Computed values

compound & space group & system & method & remark & result & experiment \\
\hline
Ag2ZnSiSe4 & Pmn21 & - & PBEsol & - & mean atomic volume 23.4 Å³ per atom & - \\
Ar & Pm-3n & at 3 GPa & r²SCAN+D3(BJ) & - & calculated minimum direct band gap 9.570 eV & Ar (fcc, Fm-3m) at ambient pressure: band gap 14.2 eV \\
YPO2F2 & P-4m2 & - & HSE06 & - & calculated bandgap 0.00 eV & - \\
LaPtGe2Al & I4mm & on the lattice of LaPtGe2Si & PBEsol & - & DOS within ~0.2 eV of E_F 0.383 states/eV per atom & - \\
Al3NPAs & #156 & +1% biaxial strain in the (11-20) plane & HSE12 & - & mean atomic volume 17.6 Å³ per atom & - \\
LiSe3S5 & #1 & - & rVV10 & - & DOS within ~0.4 eV of E_F 0.281 states/eV per atom; G_VRH 9.45 GPa; Hill-averaged Young's modulus 25.26 GPa; ω_max(Γ) of the simulation cell 612.4 cm⁻¹; formation energy referenced to the C2/m phases of LiSe8 and LiS8 13.49 meV atom⁻¹; ν_H 0.337 & - \\
Mo2Zn & #164 & on the lattice of Mo2Al & r2SCAN & - & mean nearest-neighbour (NN) spacing 2.670 Å; ⟨d_NN⟩ (Zn site, 14-fold coordination) 2.880 Å & - \\
In3Ga4P6As & R3m & +1.5% biaxial strain in the (0001) plane & DSH & - & calculated minimum direct band gap 1.502 eV & - \\
Sc3Ir2In & #123 & - & HISS & - & lowest optical phonon frequency at Γ (imaginary shown as negative) 72.55 cm⁻¹ & - \\
TiPtCu & #129 & - & r2SCAN & - & DOS within ~0.2 eV of E_F 0.379 states/eV per atom; directionally averaged bare plasma frequency 4.108 eV; Drude plasma frequency for light polarized in the basal plane 4.497 eV; intraband plasma frequency ω_p (E ∥ c) 3.191 eV; direction-averaged ρλ 15.36 10⁻¹⁶ Ω m²; product of resistivity and electron mean free path in the ab plane 13.08 10⁻¹⁶ Ω m² & - \\
Mg2CaBN3 & #194 & - & HSE06 & - & calculated bandgap 0.77 eV & - \\
In4Al2NAs5 & Pm & on the lattice of In4Al2NP5 & HISS & - & calculated bandgap 0.20 eV & - \\
ZnHfN2 & #166 & - & r2SCAN & doubtful: two programs disagree under PBEsol & E − E(P3m1) 110.2 meV atom⁻¹ & - \\
CaCu4In & F-43m & -1.5% uniaxial strain along [001] & PBEsol & - & lowest optical phonon frequency at Γ (imaginary shown as negative) 106.1 cm⁻¹ & - \\
Fe3N & P6322 & - & r²SCAN+rVV10 & - & net magnetic moment μ 1.77 μ_B/atom & saturation moment per atom 1.49 μB (ε, 298 K) \\
Rb2AuF & R-3m & - & PBEsol & - & θ_D from elastic constants 128.2 K & - \\